Simulation summary

At the DFT-PBEsol level, Rb2Na3(CN2)2(N3) (Fmmm) shows a ΔH_f of -0.38 eV/atom.

According to DFT-r2SCAN, AgGaAl6 (P-6m2) has a ΔH_f of 0.02 eV/atom.

At the vdW-DF3-opt2 level, BiCdO2I (Cmc21) shows a ΔH_f of -1.10 eV/atom.

At the r²SCAN+rVV10 level, ReO2N (Cmcm) shows a ΔH_f of -0.96 eV/atom.

According to DFT-r2SCAN, LuNi2Ge2 (I4/mmm) has a ΔH_f of -0.65 eV/atom.

At the r²SCAN+rVV10 level, half-Heusler CaAuBi shows a ΔH_f of -0.79 eV/atom.

At the DFT-HSE06 level, lanthanum indium oxide (R3c) shows a ΔH_f of -2.57 eV/atom.

At the r²SCAN+rVV10 level, phosphorus nitride imide (Cc) shows a ΔH_f of -0.51 eV/atom.

At the HSE06+D3 level, lithium iodide (P4/nmm) shows a ΔH_f of -1.33 eV/atom. Measurements on LiI (cubic, Fm-3m) find a formation enthalpy of -271 kJ/mol.

According to r²SCAN+rVV10, Cs2AgPSe4 (C2) has a ΔH_f of -0.77 eV/atom.

According to DFT-r2SCAN, rock-salt zirconium monophosphide has a ΔH_f of -1.51 eV/atom.

At the r²SCAN+rVV10 level, SiCH2Br2 (Cc) shows a ΔH_f of -0.53 eV/atom.

According to DFT-r2SCAN, Li3TiSbO6 (C2) has a ΔH_f of -2.35 eV/atom.

At the DFT-r2SCAN level, SrSn2P2 (R-3m) shows a ΔH_f of -0.60 eV/atom.

According to DFT-r2SCAN, Na2ZnSiS4 (C2) has a ΔH_f of -1.09 eV/atom.

According to r²SCAN+rVV10, CsBeAs (P63/mmc) has a ΔH_f of -0.49 eV/atom.

At the DFT-PBEsol level, Ti4AlSiC2 (P-6m2) shows a ΔH_f of -0.82 eV/atom.

According to DFT-r2SCAN, SrSbSe2I (Pnma) has a ΔH_f of -1.17 eV/atom.

At the DFT-r2SCAN level, Ti2N2IBr (Pmm2) shows a ΔH_f of -1.48 eV/atom.

At the DFT-r2SCAN level, MgTi2B2O2 (R-3m) shows a ΔH_f of -2.08 eV/atom.

At the DFT-r2SCAN level, RhSbTe (P213) shows a ΔH_f of -0.56 eV/atom.

At the r²SCAN+rVV10 level, RbHg2AsBr2 (P-4m2) shows a ΔH_f of -0.76 eV/atom.

At the HSE06+D3 level, NaTlSe (Pnma) shows a ΔH_f of -0.80 eV/atom.

According to r²SCAN+D4, monochlorogermane (Cmc21) has a ΔH_f of -0.25 eV/atom.